Computed values

Within HSE06 hybrid DFT, Sb in place of Si at the interface of PtSi(001) on Si(001) (0.84×10¹⁴ per cm²) (remark: the reference site may not be converged; an idealized interface; the same calculation in r2SCAN failed its lab check) is found to have a segregation energy (from the interior of Si) of -1.16 eV, a segregation energy (from the interior of PtSi) of -1.80 eV and a partition energy (inside PtSi less inside Si) of 0.65 eV.
Within r2SCAN meta-GGA, substitutional Be on the Ga/In site at the TiN(001)/In0.5Ga0.5As(001) interface (1.44×10¹⁴ atoms/cm²) (remark: the reference site may not be converged; an idealized interface; this method failed its lab check on Si and Ge) is found to have a segregation energy (from the interior of In0.5Ga0.5As) of -0.35 eV.
type-B NiSi2(111)/Si(111) interface with boron substituted for silicon (1.95×10¹⁴ atoms/cm²) was studied in r2SCAN meta-GGA (remark: a lone dopant may differ; an idealized interface; this method failed its lab check), where its segregation energy (from the interior of Si) equals -0.16 eV, its segregation energy (from the interior of NiSi2) equals -0.59 eV and its partition energy (inside NiSi2 less inside Si) equals 0.43 eV.
Within HSE06 hybrid DFT, Fe as an interstitial at the interface of SiO2 on Si(110), graded model (1.59×10¹⁴ per cm²) (remark: an idealized interface; this method failed its lab check) is found to have a segregation energy (from the interior of Si) of 0.01 eV and a potential step from the dopant (rise of SiO2's bands against Si's) of 0.01 eV.
interfacial O_As in TiN(001)/In0.5Ga0.5As(001) (0.72×10¹⁴ atoms/cm²) was studied in r2SCAN meta-GGA (remark: an idealized interface; this method failed its lab check on Si and Ge), where its segregation energy (from the interior of In0.5Ga0.5As) equals -1.68 eV.
NiSi2(001)/Si(001) interface with C substituted for Si (1.69×10¹⁴ atoms/cm²) was studied in HSE06 hybrid DFT (remark: another sort of site lies lower; an idealized interface; the same calculation in r2SCAN failed its lab check), where its segregation energy (from the interior of Si) equals -0.02 eV, its segregation energy (from the interior of NiSi2) equals -2.54 eV, its partition energy (inside NiSi2 less inside Si) equals 2.52 eV and its shift of the electron barrier (doped less clean) equals 0.15 eV.
Within r2SCAN meta-GGA, sulfur impurity on the Si site at the C49 TiSi2(131)/Si(111) interface (1.3×10¹⁴ atoms/cm²) (remark: a lone dopant may differ; an idealized interface; this method failed its lab check) is found to have a segregation energy (from the interior of Si) of -2.09 eV, a segregation energy (from the interior of C49-TiSi2) of -1.81 eV and a shift of the electron barrier (doped less clean) of 0.03 eV.
Within HSE06 hybrid DFT, substitutional N on the Ge/Si site at the CoSi2(001)/Si0.5Ge0.5(001) interface (1.62×10¹⁴ atoms/cm²) (remark: another sort of site lies lower; the contact is strongly strained; an idealized interface; the same calculation in r2SCAN failed its lab check) is found to have a segregation energy (from the interior of Si0.5Ge0.5) of -2.82 eV, a segregation energy (from the interior of CoSi2) of -4.48 eV and a partition energy (inside CoSi2 less inside Si0.5Ge0.5) of 1.66 eV.
Sc substituting for Ti at the Ti5Si3(10-11)/Si(001) interface (0.56×10¹⁴ atoms/cm²) was studied in r2SCAN meta-GGA (remark: the contact is strongly strained; an idealized interface; this method failed its lab check), where its segregation energy (from the interior of Ti5Si3) equals -0.76 eV.
substitutional Pt on the Pd site at the Pd(001)/GaAs(001) interface (0.78×10¹⁴ atoms/cm²) was studied in r2SCAN meta-GGA (remark: an idealized interface; this method failed its lab check on Si and Ge), where its segregation energy (from the interior of Pd) equals 0.01 eV and its shift of the electron barrier (doped less clean) equals 0.01 eV.
Within r2SCAN meta-GGA, TiN(001)/Si(001) interface with Sn substituted for Si (1.35×10¹⁴ atoms/cm²) (remark: an idealized interface; this method failed its lab check) is found to have a segregation energy (from the interior of Si) of -0.48 eV and a shift of the electron barrier (doped less clean) of -0.01 eV.
Sb substituting for Si at the Ti5Si3(0001)/Si(111) interface (1.95×10¹⁴ atoms/cm²) was studied in r2SCAN meta-GGA (remark: the contact is strongly strained; the reference site may not be converged; a lone dopant may differ; an idealized interface; this method failed its lab check), where its segregation energy (from the interior of Si) equals -1.08 eV, its segregation energy (from the interior of Ti5Si3) equals -0.42 eV and its partition energy (inside Ti5Si3 less inside Si) equals -0.65 eV.
Sb_Ge or Sb_Si at the Ge/Si0.25Ge0.75(001) heterointerface (1.59×10¹⁴ atoms/cm²) was studied in r2SCAN meta-GGA (remark: the alloy is an ordered stand-in), where its segregation energy (from the interior of Si0.25Ge0.75) equals 0.01 eV, its segregation energy (from the interior of Ge) equals -0.03 eV and its partition energy (inside Ge less inside Si0.25Ge0.75) equals 0.05 eV.
Within HSE06 hybrid DFT, In in place of Al or Ga at the interface of AlN on GaN(0001) (2.85×10¹⁴ per cm²) is found to have a segregation energy (from the interior of GaN) of -0.14 eV, a segregation energy (from the interior of AlN) of -0.01 eV and a partition energy (inside AlN less inside GaN) of -0.13 eV.
Bi_Ge or Bi_Si at the Ge/Si0.25Ge0.75(001) heterointerface (0.79×10¹⁴ atoms/cm²) was studied in r2SCAN meta-GGA (remark: the alloy is an ordered stand-in), where its segregation energy (from the interior of Si0.25Ge0.75) equals -0.02 eV and its segregation energy (from the interior of Ge) equals 0.01 eV.
Ni substituting for Ti at the TiSi(111)/Si(001) interface (1.12×10¹⁴ atoms/cm²) was studied in HSE06 hybrid DFT (remark: another sort of site lies lower; an idealized interface; the same calculation in r2SCAN failed its lab check), where its segregation energy (from the interior of TiSi) equals -1.01 eV and its shift of the electron barrier (doped less clean) equals 0.01 eV.
interstitial F at the TiC(111)/4H-SiC(0001) interface (3.05×10¹⁴ atoms/cm²) was studied in HSE06 hybrid DFT (remark: the reference site may not be converged; a lone dopant may differ; an idealized interface; the same calculation in r2SCAN failed its lab check on Si and Ge), where its segregation energy (from the interior of 4H-SiC) equals -4.23 eV, its segregation energy (from the interior of TiC) equals -1.75 eV and its partition energy (inside TiC less inside 4H-SiC) equals -2.48 eV.
Within HSE06 hybrid DFT, Co occupying the Ti site at the junction of C49 TiSi2(010) with Si(001) (1.69×10¹⁴ atoms/cm²) (remark: another sort of site lies lower; the contact is strongly strained; a lone dopant may differ; an idealized interface; the same calculation in r2SCAN failed its lab check) is found to have a segregation energy (from the interior of C49-TiSi2) of -1.68 eV.
Within r2SCAN meta-GGA, B in place of Si at the interface of NiSi(001) on Si(001) (0.56×10¹⁴ per cm²) (remark: another sort of site lies lower; the contact is strongly strained; an idealized interface; this method failed its lab check) is found to have a segregation energy (from the interior of Si) of -0.65 eV and a segregation energy (from the interior of NiSi) of -1.28 eV.
Within r2SCAN meta-GGA, As-terminated ErAs(001)/GaAs(001) heterointerface with Si substituted for Ga (1.56×10¹⁴ atoms/cm²) (remark: a nearly equal site gives another shift; the reference site may not be converged; a lone dopant may differ; an idealized interface; this method failed its lab check on Si and Ge) is found to have a segregation energy (from the interior of GaAs) of -1.03 eV.
Sb_N substitutional defect at the interface between Pt(001) and GaN(0001) (1.42×10¹⁴ atoms/cm²) was studied in HSE06 hybrid DFT (remark: a nearly equal site gives another shift; the reference site may not be converged; a lone dopant may differ; an idealized interface; the same calculation in r2SCAN failed its lab check on Si and Ge), where its segregation energy (from the interior of GaN) equals -5.08 eV.
Within r2SCAN meta-GGA, Pt2Si(001)/Si(001) interface with P substituted for Si (0.84×10¹⁴ atoms/cm²) (remark: the contact is strongly strained; an idealized interface; this method failed its lab check) is found to have a segregation energy (from the interior of Si) of -0.27 eV and a segregation energy (from the interior of Pt2Si) of -1.12 eV.
O in an interstitial site at the interface between Y3Si5(0001) and the Si(111) substrate (1.3×10¹⁴ atoms/cm²) was studied in HSE06 hybrid DFT (remark: another sort of site lies lower; an idealized interface; the same calculation in r2SCAN failed its lab check), where its segregation energy (from the interior of Si) equals -1.41 eV, its segregation energy (from the interior of Y3Si5) equals -0.99 eV, its partition energy (inside Y3Si5 less inside Si) equals -0.42 eV and its shift of the electron barrier (doped less clean) equals 0.13 eV.
Mo in place of Ti at the interface of TiSi(010) on Si(110) (1.59×10¹⁴ per cm²) was studied in HSE06 hybrid DFT (remark: the contact is strongly strained; an idealized interface; the same calculation in r2SCAN failed its lab check), where its segregation energy (from the interior of TiSi) equals -0.38 eV.